First-principles data

VW4B3 (I4/mcm), substrate: TiN(001) / DFT-r2SCAN / in-plane strain for the best simple epitaxial match to (001)-oriented TiN 3.2 % / ε_misfit on TiN(001) (best match with symmetry retained) 3.2 % / epitaxial strain on TiN(001) (best simple symmetry-preserving lattice match) 3.2 % / MCIA on TiN(001) (mismatch ≤ 2%) 224 Å²